Calculated properties

Task: estimate the ωB97X-D3(BJ) result for gaseous MnI(CO)4 (name: tetracarbonyliodomanganese).
Answer: zero-point energy 0.960 eV

Task: estimate the ωB97X-D3(BJ) result for gaseous Sn(allyl)Me3⁻ (doublet, anion of: (allyl)trimethyltin) (remark: the ion is at best metastable).
Answer: zero-point energy 4.738 eV

Q: What does ωB97X-D3(BJ) give for gaseous Si(GeH3)(OMe)3 (name: (germyl)trimethoxysilane)?
A: The zero-point energy is 4.170 eV.

Task: estimate the ωB97X-D3(BJ) result for gaseous ZnPh (name: phenylzinc).
Answer: zero-point energy 2.454 eV

Q: What does ωB97X-D3(BJ) give for gaseous WI3⁺ (triplet, cation of: tungsten triiodide) (remark: a ground state's spin is unsure)?
A: The zero-point energy is 0.054 eV.

Q: What does ωB97X-D3(BJ) give for gaseous ZrCl3(StBu)⁻ (doublet, anion of: (tert-butanethiolato)trichlorozirconium)?
A: The zero-point energy is 3.461 eV.

Q: What does ωB97X-D3(BJ) give for gaseous PtCl4 (name: platinum tetrachloride)?
A: The zero-point energy is 0.142 eV and the highest harmonic wavenumber is 420 cm-1.

Q: What does ωB97X-D3(BJ) give for gaseous WCl5(SMe)⁻ (doublet, anion of: pentachloro(methanethiolato)tungsten)?
A: The zero-point energy is 1.247 eV.